DFT results

## MgCd₃Te₄ (Cm), (010)-oriented surface, 4.6 Å thick film
DFT-HSE06 results
electron affinity: 2.99 eV